{"compound": "Nb₂Te₃", "space_group": "C2/m", "system": "300 K", "method": "r2SCAN+rVV10", "median vg of heat-carrying phonons along the direction of lowest κ [km/s]": 0.92, "median lifetime of heat-carrying phonons along the direction of lowest thermal conductivity [ps]": 9.6}